1. lithium silver gallium telluride (LiAgGa2Te4) (space group I-4, No. 82): r²SCAN density ρ 5.24 g/cc, energy relative to competing phases 0 meV/atom, cohesive energy per atom 2.94 eV atom⁻¹
2. potassium lithium telluride (K2Li4Te3) (space group I4/mmm, No. 139): r²SCAN density ρ 3.26 g/cc, cohesive energy per atom 2.88 eV atom⁻¹
3. barium molybdenum oxide (Ba2MoO5) (space group Pnma, No. 62): r²SCAN+rVV10 density ρ 6.23 g/cc, energy relative to competing phases -35 meV/atom, cohesive energy per atom 5.97 eV atom⁻¹
4. V6GaSn intermetallic (space group Pm-3, No. 200): GGA-PBE density ρ 7.06 g/cc, energy relative to competing phases 19 meV/atom, cohesive energy per atom 4.86 eV atom⁻¹, electronic DOS g(EF) 1.58 per eV per atom
5. Tl2CN2 (space group P-1, No. 2): r²SCAN+rVV10 density ρ 7.60 g/cc, energy relative to competing phases 83 meV/atom, cohesive energy per atom 4.34 eV atom⁻¹
6. YbOBr (space group P4/nmm, No. 129): r²SCAN density ρ 7.29 g/cc, energy relative to competing phases 9 meV/atom, cohesive energy per atom 4.89 eV atom⁻¹ [expt.: density = 7.504 g/cm³]
7. Ta4CN3 (space group P63/mmc): r²SCAN density ρ 14.89 g/cc, energy relative to competing phases 50 meV/atom, cohesive energy per atom 7.87 eV atom⁻¹, electronic DOS g(EF) 0.21 per eV per atom
8. YCoN2 (space group I-42d): r²SCAN density ρ 6.15 g/cc, cohesive energy per atom 5.26 eV atom⁻¹, electronic DOS g(EF) 0.177 per eV per atom
9. rubidium copper hafnium telluride (RbCuHf2Te5) (space group Cmcm, No. 63): r²SCAN density ρ 6.36 g/cc, energy relative to competing phases -10 meV/atom, cohesive energy per atom 4.14 eV atom⁻¹
10. HeCoF3 (space group I41/a, No. 88): r²SCAN+U density ρ 2.95 g/cc, energy relative to competing phases 30 meV/atom
11. lanthanum yttrium nitride (La3YN4) (space group P4/mmm, No. 123): r²SCAN density ρ 6.57 g/cc, cohesive energy per atom 5.97 eV atom⁻¹
12. lithium lutetium tin nitride (LiLuSn2N4) (space group P2/m, No. 10): r²SCAN density ρ 8.25 g/cc, energy relative to competing phases 76 meV/atom, cohesive energy per atom 4.51 eV atom⁻¹